Calculated properties

With r²SCAN, we obtain for an In atom (with a share of the trapped electrons; neighbours O at 2.09, 2.15, 2.29 and 2.33 Å; nearest metal In at 2.67 Å; 3.69 Å from the defect) at interstitial H (charge -1; as a hydroxyl; nearest metals Ga at 2.4 Å, Zn at 2.4 Å, In at 2.5 Å, In at 2.8 Å and Ga at 3.3 Å) in melt-quenched amorphous InGaZnO$_4$ (quench rate 3 K/ps) (remark: such values missed their lab check, which had only other elements; a learned potential made the glass; it may ionize in a larger cell; metals trap two of the electrons, and in HSE06 such forms are almost never as stable as charge +1; includes a lasting rearrangement of the glass) a ¹¹⁵In quadrupolar coupling constant C_Q of 367 MHz and an electric field gradient asymmetry parameter of 0.74.

With LAK on r2SCAN geometries, we obtain for an O atom (bonded to 2 Ga and 1 Zn; 2.65 Å from the defect) at interstitial H (charge -1; as H on metal; nearest metals Ga at 1.5 Å, Zn at 2.3 Å, Ga at 3.1 Å, Ga at 3.2 Å and Ga at 3.2 Å) in amorphous mixed oxide of indium, gallium and zinc in the atomic proportions 1:2:1 (remark: such values missed their lab check; a learned potential made the glass; usually not the lowest form at this charge) a ¹⁷O C_Q of 5.08 MHz.